Formula  Space group  Case  Functional  Remark  Result
adsorbed SiF on the Co/Si-terminated (100) surface of CoSi  -  A = 1.17 nm²  r²SCAN+rVV10//rev-vdW-DF2  not checked against measurements; the slab's lower magnetic state isn't used  adlayer energy of formation normalized per adsorbate, 11.9 adsorbates per nm², reference gases HF, SiH$_4$ and H$_2$ -1.70 eV; adlayer energy of formation normalized per adsorbate, 12.8 adsorbates per nm², reference gases HF, SiH$_4$ and H$_2$ -1.59 eV; adlayer energy of formation normalized per adsorbate, 15.4 adsorbates per nm², reference gases HF, SiH$_4$ and H$_2$ -1.33 eV
surface reaction SiI(ads) → I(ads) + Si(ads) on Mo(321)  -  -  harmonic transition-state theory on optB88-vdW//rev-vdW-DF2  the same calculation in rev-vdW-DF2 missed its lab check on barriers; the saddle is mainly another motion than the bond's breaking  lg(k$_{fwd}$/s⁻¹) at 200 °C 11.3; lg(k$_{fwd}$/s⁻¹) at 300 °C 11.5; lg(k$_{fwd}$/s⁻¹) at 400 °C 11.6; log₁₀(k_−1/s⁻¹), reverse step, per site with θ = 1 for each reacting adsorbate, T = 300 °C -7.5
SrTiO$_3$(001) (tetragonal phase, TiO$_2$ termination, no adsorbates)  -  etch step *Ti + *OH + HCl(g) → *Ti-Cl + H2O(g) (HCl turning OH into H2O, with its Cl going to Ti; once the site has reacted with 1 HCl), cell area 1.21 nm²  RPBE//r²SCAN+rVV10  not checked against measurements  energy of adsorption before the reaction step (negative if bound) -0.31 eV; E$_{rxn}$, isolated reactants to isolated products -0.01 eV; ΔE$_{rxn}$ (separated reactants → separated products, most favourable site found) 0.02 eV; energy of reaction from the isolated reactants to the adsorbed products, without desorption -0.41 eV
gaseous BH(OH)2⁺  -  doublet, cation of: dihydroxyborane  ωB97X-D3(BJ)  -  zero-point energy 0.926 eV; lowest harmonic frequency 92 cm^-1; ω$_{max}$ (harmonic) 3811 cm^-1
amorphous Si2N2O  -  reaction Si-N + NH3 → Si-NH2 + H-N of one molecule with one Si-N bond, at one 1.76 Å bond picked for a low transition state, with the attacked Si bonded to 2 O and 2 N, and the leaving N to 3 Si at angles of 116° and 130° to the bond  rev-vdW-DF2 on r²SCAN+rVV10 geometries  not checked against measurements; a learned potential made the glass  insertion energy of the intact molecule from the gas phase to a site beside the bond in the empty glass 0.03 eV
YAu$_2$  I4/mmm, tetragonal  -  RPBE + Boltzmann transport with electron-phonon scattering  the same calculation in r2SCAN missed its lab check on Hall coefficients for a constant mean free path; the functionals disagree on the Hall coefficient's sign  ordinary Hall effect (OHE) coefficient in a weak a-axis magnetic field at 295 K (negative for electrons) -1.44 ×10⁻¹⁰ m³/C; low-field ordinary Hall coeff. (295 K, B ∥ c, n-type negative) 2.29 ×10⁻¹⁰ m³/C; direction-averaged ordinary low-field Hall coefficient R$_H$ at 295 K (negative for electrons) -0.198 ×10⁻¹⁰ m³/C
LuPdSn  P$\bar{6}$2m, hexagonal  r2SCAN-relaxed structure  r²SCAN+SOC + Boltzmann transport with a constant mean free path  the same calculation in r2SCAN missed its lab check; so anisotropic that a polycrystal's value can lie far from the mean  single-band carrier concentration at 295 K from the absolute value of the mean R$_H$ 0.720 ×10²² cm⁻³; Hall mobility per nanometre of carrier mean free path (T = 295 K) 3.88 cm²/Vs
gas-phase dissociative ionization e⁻ + ZnCl(iPr-amd) → Zn(iPr-amd) + Cl⁺ + 2 e⁻  -  iPr-amd: N,N'-diisopropylacetamidinato  PBE0-D3(BJ)//ωB97X-D3(BJ)  not checked against measurements  thermodynamic energy threshold E$_{thr}$ at 0 K 17.63 eV
α-quartz silica  -  $\mathrm{Fe_{Si}}$, charge +1, spin 3/2, about C2 symmetry, nucleus: Fe with 4 O at 1.69 Å, part of the defect and with the most spin  PBEsol on HSE06 geometries  transition-metal guests' couplings missed their lab check; the orbital term is left out, and may be large  A$_{iso}$(⁵⁷Fe) -12.6 MHz; axial component T of the ⁵⁷Fe hyperfine tensor (A∥ = a$_{iso}$ + 2T) -4.01 MHz
MFM capacitor at 0 V (ferroelectric: Pca21 Hf$_{0.5}$Zr$_{0.5}$O$_2$ (111), both electrodes: Rh (111))  -  6 cation planes thick, ordered alloy, fcc Rh strained to fit the film, abrupt single-domain model, polarization counted from cubic fluorite, polarized from bottom to top, with one O vacancy just under cation plane 3 from the bottom (by its place in the cubic fluorite), on a site that is fourfold in the bulk, one per 45 Å², neutral cell  PBEsol on r²SCAN+rVV10 geometries  not checked against measurements  VFE (uncorrected, relative to O$_2$ at 0 K) 5.98 eV
neutral Tc atom interacting with a neutral Tl atom in vacuum  -  lowest electronic state found, interaction energy divided by the bare nuclear Coulomb repulsion  scalar-relativistic r²SCAN  not checked against measurements  φ(r = 0.9 Å) 0.00815; φ(r = 1 Å) 0.00568
a-In–Ga–Zn–O with cation ratio In:Ga:Zn = 2:1:2  -  O atom (neighbours In at 2.05 Å (which has 5 O), In at 2.08 Å (5 O), In at 2.15 Å (6 O)), defect-free, melt-quenched sample 3, broadened by 1 eV, energy scale aligned to the experimental peak of ZnO  r²SCAN with a full core hole  such values missed their lab check; a learned potential made the glass  O K-edge absorption onset at a cross section of 0.25 Mb 531.06 eV; normalized first moment of the O K-edge XAS spectrum over 528–548 eV 538.09 eV; location of the 1st of 3 maxima in the O K-edge absorption cross-section 532.7 eV; position of the 2nd of 3 oxygen K-edge absorption peaks 537.4 eV; hν at O K-edge XAS peak 3 of 3 541.2 eV